PBEsol on HSE06 geometries predicts that the Ta$_\text{Ga}$ defect in zincblende gallium arsenide (F-43m, #216) (charge +1, spin 1/2, about D2d symmetry, nucleus: As with 3 Ga at 2.48 to 2.50 Å and 1 Ta at 2.50 Å, 2.5 Å from the atom with the most spin, mean of 4 alike) (remark: the isotropic part lacks core polarization; in a test radical the isotropic part was over 25% off the all-electron value) has a ⁷⁵As isotropic hyperfine coupling constant a$_{iso}$ of -33.3 MHz and an axial component T of the As-75 hyperfine tensor (A∥ = a$_{iso}$ + 2T) of -2.59 MHz.